Simulation summary

Tersoff (force field) gives SiC<sub>7</sub> [P-43m] (biaxial ε<sub>∥</sub> = -1%, (001) plane) an atomic volume of 6.6 Å³ per atom.